First-principles data

## Ta (Im$\bar{3}$m), diffusion of interstitial Br, at 1 bar Br$_2$, assuming a dilute solution and no compound formation
PBEsol + harmonic transition-state theory on rescaled r2SCAN geometries and vibrations results
remark: not checked against measurements
log10 P (permeability in atoms/m/s, T = 100 °C): -44.5
log10 P (permeability in atoms/m/s, T = 400 °C): -17.0
log10 P (permeability in atoms/m/s, T = 800 °C): -4.2

## Re (P63/mmc), O migration by the interstitial mechanism, in the fastest direction, along [001], under 1 bar each of H2O and H2, as if the solution stayed dilute and no compound formed
PBEsol + harmonic transition-state theory on rescaled r2SCAN geometries and vibrations results
remark: the same calculation in r2SCAN missed its lab check on diffusivities; reaching this path from the most stable site may cost more
log10 P (permeability in atoms/m/s, T = 100 °C): -29.1
log10 P (permeability in atoms/m/s, T = 400 °C): -7.2
log10 P (permeability in atoms/m/s, T = 800 °C): 3.2

## HfN (Fm$\bar{3}$m), diffusion of interstitial Ar, ground state Ar on a N site with the N atom pushed out, 1 bar Ar, dilute limit, no compound formation
PBEsol + harmonic transition-state theory on rescaled r2SCAN geometries and vibrations results
remark: not checked against measurements; the small cell strains the interstitial, raising its energy; the small cell strains the saddle, raising its energy; one saddle of the network is mostly a move of host atoms, with an assumed prefactor
log10 P (permeability in atoms/m/s, T = 100 °C): -191.7
log10 P (permeability in atoms/m/s, T = 400 °C): -99.5
log10 P (permeability in atoms/m/s, T = 800 °C): -56.7

## ZrC (Fm-3m), F migration by the interstitial mechanism, at rest F takes a site of C and pushes that atom out, under 1 bar of F2, as if the solution stayed dilute and no compound formed
r2SCAN + harmonic transition-state theory results
remark: not checked against measurements; reaching this path from the most stable site may cost more; beyond the dilute limit, so only a formal value
log10 P (permeability in atoms/m/s, T = 100 °C): -13.6
log10 P (permeability in atoms/m/s, T = 400 °C): 0.6
log10 P (permeability in atoms/m/s, T = 800 °C): 7.2

## W (Pm$\bar{3}$n), diffusion of interstitial Br, at 1 bar Br$_2$, assuming a dilute solution and no compound formation
PBEsol + harmonic transition-state theory on rescaled r2SCAN geometries and vibrations results
remark: not checked against measurements; the small cell strains the saddle, raising its energy
log10 P (permeability in atoms/m/s, T = 100 °C): -107.8
log10 P (permeability in atoms/m/s, T = 400 °C): -52.1
log10 P (permeability in atoms/m/s, T = 800 °C): -26.2

## NiSi2 (Fm-3m), He migration by the interstitial mechanism, on the way He takes a site of Si and pushes that atom out, under 1 bar of He, as if the solution stayed dilute and no compound formed
r2SCAN + harmonic transition-state theory results
remark: not checked against measurements; a lower path may have been missed
log10 P (permeability in atoms/m/s, T = 100 °C): -53.6
log10 P (permeability in atoms/m/s, T = 400 °C): -22.3
log10 P (permeability in atoms/m/s, T = 800 °C): -7.7

## TaN (P$\bar{6}$m2), diffusion of interstitial I, stable site: I in place of N, N pushed out, fastest path inside the (001) plane, 1 bar partial pressure of I2, dilute, no compound forming
RPBE + harmonic transition-state theory on rescaled r2SCAN geometries and vibrations results
remark: not checked against measurements; the small cell strains the interstitial, raising its energy; the small cell strains the saddle, raising its energy; one saddle of the network is mostly a move of host atoms, with an assumed prefactor; a lower path may have been missed
log10 P (permeability in atoms/m/s, T = 100 °C): -261.9
log10 P (permeability in atoms/m/s, T = 400 °C): -137.6
log10 P (permeability in atoms/m/s, T = 800 °C): -80.0

## Ti$_5$Si$_3$ (P6$_3$/mcm), diffusion of interstitial F, along the fastest direction [001], p(F$_2$) = 1 bar, assuming a dilute solution and no compound formation
PBEsol + harmonic transition-state theory on rescaled r2SCAN geometries and vibrations results
remark: not checked against measurements; beyond the dilute limit, so only a formal value
log10 P (permeability in atoms/m/s, T = 100 °C): 45.9
log10 P (permeability in atoms/m/s, T = 400 °C): 33.1
log10 P (permeability in atoms/m/s, T = 800 °C): 27.3

## MoP (P$\bar{6}$m2), diffusion of interstitial Cl, kick-out path with Cl replacing lattice P, fastest axis [001], Cl$_2$ pressure of 1 bar, dilute limit, compound formation neglected
r2SCAN+rVV10 + harmonic transition-state theory on rescaled r2SCAN geometries and vibrations results
remark: not checked against measurements; the small cell strains the saddle, raising its energy; one saddle of the network is mostly a move of host atoms, with an assumed prefactor; reaching this path from the most stable site may cost more
log10 P (permeability in atoms/m/s, T = 100 °C): -104.5
log10 P (permeability in atoms/m/s, T = 400 °C): -49.9
log10 P (permeability in atoms/m/s, T = 800 °C): -24.5

## TaB$_2$ (P6/mmm), diffusion of interstitial F, fastest diffusion direction, in the (001) plane, p(HF) = p(H$_2$) = 1 bar, assuming a dilute solution and no compound formation
RPBE + harmonic transition-state theory on rescaled r2SCAN geometries and vibrations results
remark: not checked against measurements; the real crystal is probably full of vacancies, unlike this ideal one
log10 P (permeability in atoms/m/s, T = 100 °C): -73.1
log10 P (permeability in atoms/m/s, T = 400 °C): -32.8
log10 P (permeability in atoms/m/s, T = 800 °C): -14.1

## TiSi$_2$ (Cmcm), diffusion of interstitial P, kick-out configuration with P in place of Si at the energy minimum, transport along the fastest axis [001], PH$_3$/H$_2$ atmosphere with 1 bar of each gas, hypothetical dilute solution with no compound forming
r2SCAN + harmonic transition-state theory results
remark: not checked against measurements; the lowest interstitial has a host atom off its site, which may take a high barrier to reach; in the undisturbed crystal it would dissolve less, bind to vacancies more strongly and perhaps move faster; one saddle of the network is mostly a move of host atoms, with an assumed prefactor; a lower path may have been missed; reaching this path from the most stable site may cost more
log10 P (permeability in atoms/m/s, T = 100 °C): -48.5
log10 P (permeability in atoms/m/s, T = 400 °C): -16.9
log10 P (permeability in atoms/m/s, T = 800 °C): -2.0

## MoN (Pnma), diffusion of interstitial Br, Br on the N site with that atom kicked out in the ground state, along the fastest diffusion direction, [010], at 1 bar Br$_2$, assuming a dilute solution and no compound formation
RPBE + harmonic transition-state theory on rescaled r2SCAN geometries and vibrations results
remark: not checked against measurements; the defect's cell may have distorted, which slightly raises its energy; the small cell strains the interstitial, raising its energy; the small cell strains the saddle, raising its energy; the barrier along one axis is at rougher settings; one hop wasn't confirmed by a DFT saddle, so a barrier may be higher; a lower path may have been missed
log10 P (permeability in atoms/m/s, T = 100 °C): -152.7
log10 P (permeability in atoms/m/s, T = 400 °C): -77.2
log10 P (permeability in atoms/m/s, T = 800 °C): -42.1

## HfB2 (P6/mmm), N migration by the interstitial mechanism, in the fastest direction, within the (001) plane, under 1 bar each of NH3 and H2, as if the solution stayed dilute and no compound formed
PBEsol + harmonic transition-state theory on rescaled r2SCAN geometries and vibrations results
remark: not checked against measurements; a lower path may have been missed
log10 P (permeability in atoms/m/s, T = 100 °C): -52.9
log10 P (permeability in atoms/m/s, T = 400 °C): -18.9
log10 P (permeability in atoms/m/s, T = 800 °C): -2.9

## WN (Pm-3m), O migration by the interstitial mechanism, at rest O takes a site of N and pushes that atom out, under 1 bar of O2, as if the solution stayed dilute and no compound formed
r2SCAN + harmonic transition-state theory results
remark: not checked against measurements; the lowest interstitial has a host atom off its site, which may take a high barrier to reach; in the undisturbed crystal it would dissolve less, bind to vacancies much more strongly and perhaps move faster; one hop wasn't confirmed by a DFT saddle, so a barrier may be higher; a lower path may have been missed; reaching this path from the most stable site may cost more; beyond the dilute limit, so only a formal value
log10 P (permeability in atoms/m/s, T = 100 °C): -32.9
log10 P (permeability in atoms/m/s, T = 400 °C): -10.3
log10 P (permeability in atoms/m/s, T = 800 °C): 0.2

## VSi$_2$ (P6$_2$22), diffusion of interstitial O, fastest diffusion direction, in the (001) plane, p(H$_2$O) = p(H$_2$) = 1 bar, assuming a dilute solution and no compound formation
r2SCAN + harmonic transition-state theory results
remark: not checked against measurements; a lower path may have been missed
log10 P (permeability in atoms/m/s, T = 100 °C): -19.6
log10 P (permeability in atoms/m/s, T = 400 °C): -2.1
log10 P (permeability in atoms/m/s, T = 800 °C): 6.3